Compound	Case	Method	Remark	Hf 4f7/2 binding energy (referenced to the vacuum level of the adsorbate-free surface, calibrated to one measured line) [eV]
HfO2(001) (monoclinic, fluorinated, bridging F: 7.6 nm⁻²)	surface Hf atom (bonded to 4 O and 2 F, and to N of the adsorbate; 1.0 Å below the adsorbate-free surface's top heavy atom) beside intact adsorbed pyridine, surface coverage 0.95 nm⁻²	PBEsol ΔSCF on r²SCAN+rVV10 geometries	its lab check passed, but had no case like this; one of several forms of this termination; the surface is metastable, as it has a lower form; its calibration, in a metal, may not carry over; less sure for a transition metal in a compound	22.18